DFT results

| compound | symmetry | case | theory | remark | result |
|---|---|---|---|---|---|
| mohite (dicopper tin trisulfide) | - | mobile holes (h⁺) | r²SCAN with spin–orbit coupling | The undoped crystal's own electrons and holes change the coefficient by 10 μV/K or more up to 10¹⁹ per cm³ at 300 K, up to 10²⁰ at 600 K and up to 10²⁰ at 900 K, and the second set's often at heavier doping and lower temperature too. Those values, of which some even have their sign reversed, hang on the gap, and on giving electrons and holes the same relaxation time. r2SCAN usually makes a gap too narrow. HSE06 gives these bands a gap of 0.57 eV | Seebeck coefficient at 600 K and a carrier concentration of 1e+18 cm⁻³ -14 uV/K; Seebeck coefficient at 600 K and a carrier concentration of 1e+19 cm⁻³ 25 uV/K; Seebeck coefficient at 600 K and a carrier concentration of 1e+20 cm⁻³ 194 uV/K; Seebeck coefficient at 600 K and a carrier concentration of 1e+21 cm⁻³ 115 uV/K |
| antiperovskite Sm$_{3}$AlC | - | n-type conduction | r²SCAN with spin–orbit coupling | The undoped crystal's own electrons and holes change the coefficient by 10 μV/K or more up to 10²¹ per cm³ at 300 K, up to 10²¹ at 600 K and up to 10²¹ at 900 K, and the second set's often at heavier doping and lower temperature too. Those values, of which some even have their sign reversed, hang on the overlap, and on giving electrons and holes the same relaxation time. r2SCAN can close a real gap | Seebeck coefficient at 600 K and a carrier concentration of 1e+18 cm⁻³ 16 uV/K; Seebeck coefficient at 600 K and a carrier concentration of 1e+19 cm⁻³ 15 uV/K; Seebeck coefficient at 600 K and a carrier concentration of 1e+20 cm⁻³ 5 uV/K; Seebeck coefficient at 600 K and a carrier concentration of 1e+21 cm⁻³ -63 uV/K |
| ZnGa2Te3S | P1 | electrons | r²SCAN with spin–orbit coupling | - | Seebeck coefficient at 600 K and a carrier concentration of 1e+18 cm⁻³ -420 uV/K; Seebeck coefficient at 600 K and a carrier concentration of 1e+19 cm⁻³ -233 uV/K; Seebeck coefficient at 600 K and a carrier concentration of 1e+20 cm⁻³ -120 uV/K |
| CaLaGaO4 | Pnma | holes | r²SCAN with spin–orbit coupling | The holes are so heavy that they may hop rather than move in bands, which the calculation assumes | Seebeck coefficient at 600 K and a carrier concentration of 1e+18 cm⁻³ 797 uV/K; Seebeck coefficient at 600 K and a carrier concentration of 1e+19 cm⁻³ 599 uV/K; Seebeck coefficient at 600 K and a carrier concentration of 1e+20 cm⁻³ 401 uV/K; Seebeck coefficient at 600 K and a carrier concentration of 1e+21 cm⁻³ 206 uV/K |
| SrPS$_{4}$ | P$\bar{1}$ | n-type conduction | HSE06 with spin–orbit coupling | - | Seebeck coefficient at 600 K and a carrier concentration of 1e+18 cm⁻³ -722 uV/K; Seebeck coefficient at 600 K and a carrier concentration of 1e+19 cm⁻³ -524 uV/K; Seebeck coefficient at 600 K and a carrier concentration of 1e+20 cm⁻³ -327 uV/K; Seebeck coefficient at 600 K and a carrier concentration of 1e+21 cm⁻³ -131 uV/K |
| Ti(PO$_{4}$)F | C2/c | n-type conduction | HSE06 with spin–orbit coupling | - | Seebeck coefficient at 600 K and a carrier concentration of 1e+18 cm⁻³ -765 uV/K; Seebeck coefficient at 600 K and a carrier concentration of 1e+19 cm⁻³ -567 uV/K; Seebeck coefficient at 600 K and a carrier concentration of 1e+20 cm⁻³ -370 uV/K; Seebeck coefficient at 600 K and a carrier concentration of 1e+21 cm⁻³ -180 uV/K |
| MgSn(SO$_{4}$)$_{2}$ | C2/m | mobile holes (h⁺) | r²SCAN with spin–orbit coupling | - | Seebeck coefficient at 600 K and a carrier concentration of 1e+18 cm⁻³ 740 uV/K; Seebeck coefficient at 600 K and a carrier concentration of 1e+19 cm⁻³ 541 uV/K; Seebeck coefficient at 600 K and a carrier concentration of 1e+20 cm⁻³ 344 uV/K; Seebeck coefficient at 600 K and a carrier concentration of 1e+21 cm⁻³ 152 uV/K |
| ZnInAlTe$_{3}$Se | P1 | mobile holes (h⁺) | HSE06 with spin–orbit coupling | - | Seebeck coefficient at 600 K and a carrier concentration of 1e+18 cm⁻³ 532 uV/K; Seebeck coefficient at 600 K and a carrier concentration of 1e+19 cm⁻³ 339 uV/K; Seebeck coefficient at 600 K and a carrier concentration of 1e+20 cm⁻³ 182 uV/K; Seebeck coefficient at 600 K and a carrier concentration of 1e+21 cm⁻³ 92 uV/K |
| Ba$_{2}$Sc$_{2}$(B$_{2}$O$_{5}$)(BO$_{3}$)$_{2}$ | C2/c | mobile holes (h⁺) | r²SCAN with spin–orbit coupling | - | Seebeck coefficient at 600 K and a carrier concentration of 1e+18 cm⁻³ 739 uV/K; Seebeck coefficient at 600 K and a carrier concentration of 1e+19 cm⁻³ 541 uV/K; Seebeck coefficient at 600 K and a carrier concentration of 1e+20 cm⁻³ 342 uV/K; Seebeck coefficient at 600 K and a carrier concentration of 1e+21 cm⁻³ 143 uV/K |
| CdIn$_{2}$Se$_{4}$ (cadmium indium selenide) | I$\bar{4}$2m | n-type conduction | HSE06 with spin–orbit coupling | - | Seebeck coefficient at 600 K and a carrier concentration of 1e+18 cm⁻³ -340 uV/K; Seebeck coefficient at 600 K and a carrier concentration of 1e+19 cm⁻³ -159 uV/K; Seebeck coefficient at 600 K and a carrier concentration of 1e+20 cm⁻³ -50 uV/K |
| BaTa$_{2}$O$_{6}$ (barium metatantalate) | Pbam | mobile holes (h⁺) | r²SCAN with spin–orbit coupling | - | Seebeck coefficient at 600 K and a carrier concentration of 1e+18 cm⁻³ 755 uV/K; Seebeck coefficient at 600 K and a carrier concentration of 1e+19 cm⁻³ 557 uV/K; Seebeck coefficient at 600 K and a carrier concentration of 1e+20 cm⁻³ 360 uV/K; Seebeck coefficient at 600 K and a carrier concentration of 1e+21 cm⁻³ 174 uV/K |
| P (phosphorus) | P$\bar{3}$m1 | n-type conduction | r²SCAN with spin–orbit coupling | The undoped crystal's own electrons and holes change the coefficient by 10 μV/K or more up to 10¹⁹ per cm³ at 600 K and up to 10²⁰ at 900 K, and the second set's often at heavier doping and lower temperature too. Those values hang on the gap, and on giving electrons and holes the same relaxation time. r2SCAN usually makes a gap too narrow. HSE06 gives these bands a gap of 0.81 eV | Seebeck coefficient at 600 K and a carrier concentration of 1e+18 cm⁻³ -195 uV/K; Seebeck coefficient at 600 K and a carrier concentration of 1e+19 cm⁻³ -349 uV/K; Seebeck coefficient at 600 K and a carrier concentration of 1e+20 cm⁻³ -239 uV/K; Seebeck coefficient at 600 K and a carrier concentration of 1e+21 cm⁻³ -101 uV/K |
| zinc-blende gallium nitride | - | n-type conduction | HSE06 with spin–orbit coupling | - | Seebeck coefficient at 600 K and a carrier concentration of 1e+18 cm⁻³ -375 uV/K; Seebeck coefficient at 600 K and a carrier concentration of 1e+19 cm⁻³ -188 uV/K; Seebeck coefficient at 600 K and a carrier concentration of 1e+20 cm⁻³ -59 uV/K |
| Ba$_{3}$Bi$_{2}$MgO$_{9}$ (barium bismuth magnesium oxide) | P$\bar{3}$m1 | n-type conduction | r²SCAN with spin–orbit coupling | The undoped crystal's own electrons and holes change the coefficient by 10 μV/K or more up to 10¹⁹ per cm³ at 300 K, up to 10¹⁹ at 600 K and up to 10²⁰ at 900 K, and the second set's often at heavier doping and lower temperature too. Those values hang on the overlap, and on giving electrons and holes the same relaxation time. r2SCAN can close a real gap. HSE06 gives these bands a gap of 0.74 eV | Seebeck coefficient at 600 K and a carrier concentration of 1e+18 cm⁻³ -41 uV/K; Seebeck coefficient at 600 K and a carrier concentration of 1e+19 cm⁻³ -45 uV/K; Seebeck coefficient at 600 K and a carrier concentration of 1e+20 cm⁻³ -53 uV/K |
| SrZn(OH)$_{4}$·H$_{2}$O | P$\bar{1}$ | mobile holes (h⁺) | r²SCAN with spin–orbit coupling | The holes are so heavy that they may hop rather than move in bands, which the calculation assumes | Seebeck coefficient at 600 K and a carrier concentration of 1e+18 cm⁻³ 830 uV/K; Seebeck coefficient at 600 K and a carrier concentration of 1e+19 cm⁻³ 632 uV/K; Seebeck coefficient at 600 K and a carrier concentration of 1e+20 cm⁻³ 433 uV/K; Seebeck coefficient at 600 K and a carrier concentration of 1e+21 cm⁻³ 235 uV/K |
| R-niobium pentoxide | - | n-type conduction | HSE06 with spin–orbit coupling | - | Seebeck coefficient at 600 K and a carrier concentration of 1e+18 cm⁻³ -560 uV/K; Seebeck coefficient at 600 K and a carrier concentration of 1e+19 cm⁻³ -363 uV/K; Seebeck coefficient at 600 K and a carrier concentration of 1e+20 cm⁻³ -180 uV/K; Seebeck coefficient at 600 K and a carrier concentration of 1e+21 cm⁻³ -78 uV/K |
| As2P | C2/m | electrons | HSE06 with spin–orbit coupling | - | Seebeck coefficient at 600 K and a carrier concentration of 1e+18 cm⁻³ -593 uV/K; Seebeck coefficient at 600 K and a carrier concentration of 1e+19 cm⁻³ -397 uV/K; Seebeck coefficient at 600 K and a carrier concentration of 1e+20 cm⁻³ -216 uV/K; Seebeck coefficient at 600 K and a carrier concentration of 1e+21 cm⁻³ -79 uV/K |
| anti-K2NiF4-type Ca$_{4}$As$_{2}$O | - | n-type conduction | r²SCAN with spin–orbit coupling | - | Seebeck coefficient at 600 K and a carrier concentration of 1e+18 cm⁻³ -460 uV/K; Seebeck coefficient at 600 K and a carrier concentration of 1e+19 cm⁻³ -266 uV/K; Seebeck coefficient at 600 K and a carrier concentration of 1e+20 cm⁻³ -106 uV/K |
| Ca$_{4}$SnSe$_{5}$ (calcium tin selenide) | C2/m | n-type conduction | HSE06 with spin–orbit coupling | - | Seebeck coefficient at 600 K and a carrier concentration of 1e+18 cm⁻³ -587 uV/K; Seebeck coefficient at 600 K and a carrier concentration of 1e+19 cm⁻³ -390 uV/K; Seebeck coefficient at 600 K and a carrier concentration of 1e+20 cm⁻³ -202 uV/K; Seebeck coefficient at 600 K and a carrier concentration of 1e+21 cm⁻³ -72 uV/K |
| HgCdTe$_{2}$ (mercury cadmium telluride) | P3m1 | mobile holes (h⁺) | r²SCAN with spin–orbit coupling | The undoped crystal's own electrons and holes change the coefficient by 10 μV/K or more up to 10¹⁹ per cm³ at 300 K, up to 10¹⁹ at 600 K and up to 10²⁰ at 900 K, and the second set's often at heavier doping and lower temperature too. Those values, of which some even have their sign reversed, hang on the gap, and on giving electrons and holes the same relaxation time. r2SCAN usually makes a gap too narrow. HSE06 gives these bands a gap of 0.34 eV | Seebeck coefficient at 600 K and a carrier concentration of 1e+18 cm⁻³ -71 uV/K; Seebeck coefficient at 600 K and a carrier concentration of 1e+19 cm⁻³ 127 uV/K; Seebeck coefficient at 600 K and a carrier concentration of 1e+20 cm⁻³ 167 uV/K; Seebeck coefficient at 600 K and a carrier concentration of 1e+21 cm⁻³ 51 uV/K |
| Si$_{2}$BP | I$\bar{4}$2d | n-type conduction | r²SCAN with spin–orbit coupling | The undoped crystal's own electrons and holes change the coefficient by 10 μV/K or more up to 10¹⁸ per cm³ at 600 K and up to 10¹⁹ at 900 K, and the second set's often at heavier doping and lower temperature too. Those values hang on the gap, and on giving electrons and holes the same relaxation time. r2SCAN usually makes a gap too narrow. HSE06 gives these bands a gap of 0.93 eV | Seebeck coefficient at 600 K and a carrier concentration of 1e+18 cm⁻³ -468 uV/K; Seebeck coefficient at 600 K and a carrier concentration of 1e+19 cm⁻³ -358 uV/K; Seebeck coefficient at 600 K and a carrier concentration of 1e+20 cm⁻³ -178 uV/K; Seebeck coefficient at 600 K and a carrier concentration of 1e+21 cm⁻³ -54 uV/K |
| SrLa$_{2}$HfO$_{6}$ (strontium lanthanum hafnium oxide) | R3 | n-type conduction | HSE06 with spin–orbit coupling | - | Seebeck coefficient at 600 K and a carrier concentration of 1e+18 cm⁻³ -508 uV/K; Seebeck coefficient at 600 K and a carrier concentration of 1e+19 cm⁻³ -312 uV/K; Seebeck coefficient at 600 K and a carrier concentration of 1e+20 cm⁻³ -138 uV/K; Seebeck coefficient at 600 K and a carrier concentration of 1e+21 cm⁻³ -73 uV/K |
| orthorhombic calcium metaplumbate | - | mobile holes (h⁺) | HSE06 with spin–orbit coupling | - | Seebeck coefficient at 600 K and a carrier concentration of 1e+18 cm⁻³ 728 uV/K; Seebeck coefficient at 600 K and a carrier concentration of 1e+19 cm⁻³ 530 uV/K; Seebeck coefficient at 600 K and a carrier concentration of 1e+20 cm⁻³ 338 uV/K; Seebeck coefficient at 600 K and a carrier concentration of 1e+21 cm⁻³ 164 uV/K |
| Rb2KRhF6 | Fm-3m | electrons | HSE06 with spin–orbit coupling | - | Seebeck coefficient at 600 K and a carrier concentration of 1e+18 cm⁻³ -786 uV/K; Seebeck coefficient at 600 K and a carrier concentration of 1e+19 cm⁻³ -588 uV/K; Seebeck coefficient at 600 K and a carrier concentration of 1e+20 cm⁻³ -389 uV/K; Seebeck coefficient at 600 K and a carrier concentration of 1e+21 cm⁻³ -192 uV/K |